First-principles data

Y2PdGe3 [P6/mmm]; r2SCAN; unscreened plasma energy of free electrons 3.29 eV; lowest plasmon 15.09 eV; sunlight absorbed by an opaque piece 50 %; daylight through a 10 nm film 21 %; width of hyperbolic range 0.00 eV; mean interband ε2 from 800 to 2500 nm 17
Ta₄Nb₄Rh [No. 139]; r2SCAN; unscreened plasma energy of free electrons 5.45 eV; least unscreened plasma energy over polarisations 4.75 eV; lowest plasmon 13.47 eV; plasmonic quality −ε1/ε2 at 633 nm 0.40; sunlight absorbed by an opaque piece 32 %; daylight through a 10 nm film 18 %
VMoGaC [No. 164]; r2SCAN; unscreened plasma energy of free electrons 4.16 eV; least unscreened plasma energy over polarisations 1.99 eV; lowest plasmon 20.91 eV; sunlight absorbed by an opaque piece 46 %; daylight through a 10 nm film 24 %; width of hyperbolic range 0.00 eV
Zr9W4B [P63/mmc]; r2SCAN; unscreened plasma energy of free electrons 1.70 eV; least unscreened plasma energy over polarisations 1.52 eV; lowest plasmon 18.90 eV; sunlight absorbed by an opaque piece 40 %; daylight through a 10 nm film 18 %; width of hyperbolic range 0.00 eV
YNi12B6 [R-3m]; r2SCAN; unscreened plasma energy of free electrons 3.34 eV; least unscreened plasma energy over polarisations 3.23 eV; lowest plasmon 13.59 eV; plasmonic quality −ε1/ε2 at 633 nm 0.32; sunlight absorbed by an opaque piece 40 %; daylight through a 10 nm film 30 %
Rh3IrZn4 [P4/mmm]; r2SCAN; unscreened plasma energy of free electrons 7.12 eV; least unscreened plasma energy over polarisations 6.60 eV; lowest plasmon 19.39 eV; plasmonic quality −ε1/ε2 at 633 nm 0.18; sunlight absorbed by an opaque piece 34 %; daylight through a 10 nm film 36 %
La5PdAu2 [Pbam]; r2SCAN; unscreened plasma energy of free electrons 2.38 eV; least unscreened plasma energy over polarisations 2.05 eV; lowest plasmon 11.43 eV; plasmonic quality −ε1/ε2 at 633 nm 0.64; sunlight absorbed by an opaque piece 35 %; daylight through a 10 nm film 33 %
ZrNb2Ir [F-43m]; r2SCAN; unscreened plasma energy of free electrons 4.97 eV; lowest plasmon 14.13 eV; plasmonic quality −ε1/ε2 at 633 nm 0.14; sunlight absorbed by an opaque piece 33 %; daylight through a 10 nm film 13 %; mean interband ε2 from 800 to 2500 nm 65